crystal, symmetry, theory, remark, result
film of RhTe(10-11) on AlN(10-10), -, r2SCAN+rVV10 with HSE06 band edges, this method failed a lab check: a barrier's change between two metals on one substrate, electron barrier 3.02 eV; hole barrier 2.63 eV
Rh(001) on SrSnO3(001), -, r2SCAN+rVV10 with HSE06 band edges, -, electron barrier 0.720 eV
interface between Ag and BAs(110), -, r2SCAN with HSE06 band edges, this method failed a lab check: a barrier's change between two contacts on one III–V crystal; this method failed a lab check: a barrier's change between two nitrides or other such compounds on Si or Ge, electron barrier 1.42 eV; hole barrier 0.341 eV
ScF3(100)/ZnGa2O4(100) interface, -, r2SCAN+rVV10 with HSE06 band edges, -, valence offset (film less substrate) -2.06 eV; conduction offset (film less substrate) 2.31 eV
GaAs0.5625Sb0.4375/Al0.9375Ga0.0625As heterostructure on a (001) GaAs substrate, -, HSE06 + SOC, -, electron barrier from the first layer into the second -0.0524 eV; hole barrier from the first layer into the second 1.16 eV; theoretical first layer's gap 0.866 eV; theoretical second layer's gap 1.97 eV
Ge/Si0.4375Ge0.5625 heterostructure on a (001) Si0.1875Ge0.8125 substrate, -, HSE06 + SOC, -, electron barrier from the first layer into the second -0.240 eV; hole barrier from the first layer into the second 0.350 eV; theoretical first layer's gap 0.710 eV; theoretical second layer's gap 0.819 eV
Fm-3m NbN(100) on Fd-3m MgCu2(100), -, r2SCAN+rVV10, -, work of separation 1.76 J/m²; shortest distance across 2.02 Å; contact potential -1.40 eV
Fm-3m CaF2(111) on Cmcm BaZnOS(001), -, r2SCAN+rVV10 with HSE06 band edges, -, valence offset (film less substrate) -5.51 eV; conduction offset (film less substrate) 0.608 eV
Be1 O4 Si1 Sr1, #91, r2SCAN meta-GGA, -, volume 11.5 Å³ per atom
ZrReSi, P4/nmm, r2SCAN meta-GGA, -, volume 16.9 Å³ per atom
AgCl(100)/Sb2Se3(100) interface, -, r2SCAN+rVV10 with HSE06 band edges, -, valence offset (film less substrate) -0.314 eV; conduction offset (film less substrate) 0.704 eV
LaGaO3/KTa0.5Nb0.5O3 on GdScO3(001), -, a dielectric-dependent hybrid + SOC, this method failed a lab check: barrier for electrons, electron barrier from the first layer into the second -2.21 eV
ZrNBr on CdPSe3, -, r2SCAN+rVV10, -, binding energy 12.7 meV/Å²; spacing 3.54 Å; interface dipole -0.0224 eV
NaBr(100) on a K2Te(111) substrate, -, r2SCAN+rVV10, -, work of separation 0.179 J/m²; shortest distance across 3.25 Å; interface dipole 0.508 eV
Ni4 Si1 Zn2, #123, r2SCAN meta-GGA, -, shear modulus 74 GPa; Young's modulus 194 GPa
interface between Lu and BP(110), -, r2SCAN meta-GGA, -, interface energy -1.80 J/m²